First-principles data

Compound & Space group & System & Theory & Remark & Result \\
\hline
Si vacancy on the Si/Ti-terminated (101) surface of FeB-type TiSi & - & bulk-terminated, minimum-surface-energy termination & RPBE & the same calculation in r2SCAN missed its lab check on pure metals' adatoms & migration barrier (along [010]) 1.37 eV; activation energy of diffusion, formation plus migration (along [010], stoichiometric crystal at 300 °C) 1.78 eV; migration barrier (across [010]) 1.49 eV; activation energy of diffusion, formation plus migration (across [010], stoichiometric crystal at 300 °C) 1.91 eV \\
diamond cubic elemental silicon & - & interstitial hafnium ($\mathrm{Hf_{i}}$) diffusion, path: the lowest for long-range travel, charge 0 & HSE06 & a change of spin could lower the barrier & migration barrier 2.29 eV \\
Ta & Im-3m & Al migration by the vacancy mechanism, on Ta's site, paired with a vacancy of Ta & r2SCAN & not checked against measurements & migration barrier (in all three dimensions) 0.95 eV; top of the highest hop in which the guest moves (above the lowest guest-vacancy pair) 0.95 eV; solute-vacancy binding energy (positive if they attract) 0.40 eV \\
diffusion of the Ti self-interstitial along the coincidence interface of C54 TiSi2(001) with Si-terminated 3C-SiC(111) & - & 3:7 commensurate surface cells, twist angle 10.7°, in-plane strains of 1.6% and 1% in SiC, axes chosen so that a < b < c & RPBE & the same calculation in r2SCAN missed its lab check; an idealized interface; may depend on the cell's width; the defect's lowest form includes an antisite, and might come apart; a path might leave an antisite behind; not relaxed in its magnetic state & migration barrier (along [110]) 2.23 eV; migration barrier (in the plane, perpendicular to [110]) 2.23 eV; migration barrier in the easiest direction minus the bulk's 1.28 eV; migration barrier in the easiest direction minus the bulk's, plus the segregation energy -0.85 eV \\